CH$_3$C(CH)CH on Mo(110) | rev-vdW-DF2 | shortest bond from adsorbate C to surface Mo: 2.17 Å | longest C-H bond length within the adsorbate: 1.13 Å | longest C-C bond length within the adsorbate: 1.51 Å
Cp adsorbed on Mo/N-terminated β-Mo2N(001) | rev-vdW-DF2 | shortest bond from adsorbate C to surface Mo: 2.31 Å | shortest bond from adsorbate H to surface Mo: 2.13 Å | longest C-C bond length within the adsorbate: 1.48 Å